First-principles data

| Compound | System | Method | Remark | Result |
|---|---|---|---|---|
| bare (110) face of tungsten | reaction Si(OH)(OtBu)3 → Si(OtBu)3* + OH* (Si(OH)(OtBu)3 = tris(tert-butoxy)(hydroxy)silane) at a full inhibitor layer of (dimethylamino)trimethylsilane (bound by SiMe3(NMe2) → SiC5H14N* + ½ H2; 2.0 per nm²), less one molecule per cell,, simulation cell cross-section 1.48 nm² | r2SCAN+rVV10 | - | Bader charge of the reacting Si atom at the transition state 2.41 e; Bader charge of the reacting O atom at the transition state -1.28 e |
| α-cristobalite SiO2(101) with 4.9 Cl per nm² | reaction Cl* + Hf(NEtMe)4 → NEtMe* + HfCl(NEtMe)3 (Hf(NEtMe)4 = tetrakis(ethylmethylamido)hafnium), 1.63 nm² cell | r2SCAN+rVV10 | - | Bader charge of the reacting Si atom at the transition state 3.27 e; Bader charge of the reacting N atom at the transition state -1.26 e |
| amorphous Si3N4 with 4.3 × 10¹⁴ F/cm² and 4.3 × 10¹⁴ NH/cm² | reaction F* + Hf(OtBu)4 → OtBu* + HfF(OtBu)3 (Hf(OtBu)4 = tetrakis(tert-butoxo)hafnium), simulation cell cross-section 1.16 nm² | r2SCAN+rVV10 | crowded by its periodic images; one patch of a glass that a learned potential made; the slab has a lower form | Bader charge of the reacting Si atom at the transition state 3.19 e; Bader charge of the reacting F atom at the transition state -0.87 e; Bader charge of the reacting Hf atom at the transition state 2.67 e; Bader charge of the reacting O atom at the transition state -1.26 e |
| bare (111) face of platinum | reaction C5H14NSi* → CH2* + C4H12NSi* at a full inhibitor layer of (dimethylamino)trimethylsilane (bound by SiMe3(NMe2) → SiC5H14N* + ½ H2; 1.8 per nm²), simulation cell cross-section 1.67 nm² | r2SCAN+rVV10 | - | Bader charge of the reacting Si atom at the transition state 2.85 e; Bader charge of the reacting C atom at the transition state -0.82 e; Bader charge of the reacting N atom at the transition state -1.30 e |
| bare (0001) face of ruthenium | reaction C5H14NSi* → CH2* + C4H12NSi* at a full inhibitor layer of (dimethylamino)trimethylsilane (bound by SiMe3(NMe2) → SiC5H14N* + ½ H2; 1.9 per nm²), simulation cell cross-section 1.57 nm² | r2SCAN+rVV10 | - | Bader charge of the reacting Si atom at the transition state 2.68 e; Bader charge of the reacting C atom at the transition state -0.94 e; Bader charge of the reacting N atom at the transition state -1.39 e |
| pristine Si–Co–Si trilayer-terminated CoSi2(111) | reaction HfCl4 → HfCl3* + Cl* at a full inhibitor layer of (dimethylamino)trimethylsilane (bound by SiMe3(NMe2) → SiC5H14N* + H*; 2.7 per nm²), simulation cell cross-section 1.10 nm² | r2SCAN+rVV10 | a surface atom is drawn up, over an unknown barrier | Bader charge of the reacting Si atom at the transition state 0.55 e; Bader charge of the reacting Hf atom at the transition state 2.17 e; Bader charge of the reacting Cl atom at the transition state -0.57 e |
| hydroxylated wurtzite ZnO(0001), with 5.6 bridging OH per nm² | reaction O-[C3H9Si]* + MoO2Cl2 → O-MoOCl2(O[C3H9Si])* at a full inhibitor layer of (dimethylamino)trimethylsilane (bound by SiMe3(NMe2) + H* → SiC3H9* + C2H7N; 2.8 per nm²), less one molecule per cell,, 1.44 nm² cell | r2SCAN+rVV10 | an unconfirmed saddle; other bonds change too; the polar slab has an unscreened field | Bader charge of the reacting Si atom at the transition state 3.00 e; Bader charge of the reacting Mo atom at the transition state 2.60 e |
| bare (100) face of copper | reaction C5H14NSi* → CH2* + C4H12NSi* at a full inhibitor layer of (dimethylamino)trimethylsilane (bound by SiMe3(NMe2) → SiC5H14N* + ½ H2; 2.0 per nm²), simulation cell cross-section 1.01 nm² | r2SCAN+rVV10 | an unconfirmed saddle | Bader charge of the reacting Si atom at the transition state 2.37 e; Bader charge of the reacting C atom at the transition state -0.57 e; Bader charge of the reacting N atom at the transition state -1.43 e |